Compound; Space group; Case; Theory; Density of states within about 0.4 eV of the Fermi level [states/eV per atom]
orthorhombic AlTiAs; No. 43; +2.4% biaxial strain in the (001) plane, indexed on the ordered cell; DFT-PBE; 0.400